Calculated properties

copper tin telluride (CuSn₂Te₃) in Immm was studied in GGA-PBEsol, where its V/N equals 26.6 Å³/atom.
Within LDA, AlSCl in R3m is found to have a V/N of 21.9 Å³/atom.